Compound	Symmetry	Functional	Bulk elastic modulus [GPa]
strontium zinc platinum oxide SrZnPtO4	No. 10	HSE06 hybrid DFT	115
Mg3Zn3S2Te3Se	Cm	PET-MAD-S 1.6 (machine-learned potential)	49
hafnium palladium silicide Hf2PdSi2	No. 71	DFT (PBEsol)	173
strontium copper yttrium selenide SrCuYSe3	No. 11	DFT (PBEsol)	52